Ti₅Sb₃(0001) (P6₃/mcm, No. 193) was studied in r²SCAN, where its vacuum work function equals 3.3 eV. Within r²SCAN, Th₂Zn₂In(010) (Cmmm, No. 65) is found to have a surface energy per unit area of 1.2 J m⁻². Within r²SCAN, Li₄CoH₅ (I4/m, No. 87) is found to have a shear modulus of 49 GPa and a modulus of elasticity of 111 GPa. Within r2SCAN+U, LaFe₃(BO₃)₄ (R32, No. 155) is found to have a shear modulus of 54 GPa and a modulus of elasticity of 147 GPa. Within r²SCAN, L12 TaIr₃(211) (Pm3̄m, No. 221) is found to have a vacuum work function of 4.8 eV. Within r2SCAN+D4, Bi7Ge8IrTe20 (P3m1) (no spin) is found to have a ρ_calc of 7.16 g/cm^3. Within r²SCAN, Mo₂As₃P (Cm, No. 8) is found to have a shear modulus of 104 GPa and a modulus of elasticity of 257 GPa. Within r2SCAN+rVV10, Hf6Cu7Zn16 (Fm-3m) is found to have a formation energy of -0.2 eV/atom. Within r²SCAN, CrTi₃V₈O₂₈ (R3̄, No. 148) is found to have a ρ_calc of 2.82 g/cm^3, an E_hull (compound itself excluded from the hull) of 15 meV per atom and an E_coh of 6.01 eV/atom. Sc₅Hf₅Si₆ (Amm2, No. 38) was studied in r²SCAN, where its shear modulus equals 93 GPa and its modulus of elasticity equals 222 GPa. Zr₉SnO₂₀ (C2/m, No. 12) was studied in HSE06, where its computed bandgap energy equals 4.9 eV. Within HSE06, RbKSrNb₆Cl₁₈ (R3, No. 146) is found to have a formation energy of -1.7 eV/atom. Within r2SCAN+U, Li₂NiW₂O₈ (P1̄, No. 2) (element: O, face: (0 0 1)) is found to have an E_f(V_O) at the surface of 4.05 eV. Within r2SCANh, Al₇SbTe₁₆O₄₄ (P1, No. 1) is found to have a formation energy of -1.6 eV/atom. Within r²SCAN, CaZnO₂ (P4/mmm, No. 123) is found to have a net spin moment of 0.0 μB per atom. Ba₂Zr₃MoF₂₀ (P1, No. 1) was studied in r²SCAN, where its bulk modulus B equals 43 GPa. Within r2SCAN+rVV10, the (001) surface of LiBeAs (P4/nmm) is found to have a surface energy per unit area of 0.5 J m⁻². Al₁₅Ge₁₆SbO₄₈ (P312, No. 149) was studied in r²SCAN, where its shear modulus equals 65 GPa and its modulus of elasticity equals 168 GPa. Ca3SnSe4 (P4/mmm) was studied in r2SCAN+rVV10, where its bulk modulus B equals 54 GPa. Within r2SCAN+U, Ba₈Ca₈CrMo₇F₅₆ (P1, No. 1) is found to have a shear modulus of 20 GPa and a modulus of elasticity of 54 GPa. PdGa3(NO2)4(NO3)16 (C2) was studied in HSE06, where its computed bandgap energy equals 2.6 eV. CuGa5Te8 (P-42m) was studied in derived from HSE06, and from the study of self-trapping (r2SCAN, with the carrier's self-interaction removed), with any spin-orbit correction, where its computed band gap (including any spin-orbit correction) minus the self-trapped hole level depth equals 0.69 eV. Within r²SCAN, Ac₅GaTe₄ (I4/m, No. 87) is found to have a particle elongation (Gibbs–Wulff construction) of 1, a flatness of the Wulff construction of 1.002, a surface area fraction of the dominant form on the equilibrium crystal shape of 42 %, an average surface energy of the equilibrium crystal shape of 0.51 J m⁻², a formation energy ΔE_f for a 5 nm crystallite of -1.417 eV/atom and a particle sphericity from the Wulff construction of 0.84. ZnGa(HPO4)(PO4)·2H2O (P21) (no spin) was studied in r2SCAN+rVV10, where its V/N equals 10 Å³ per atom.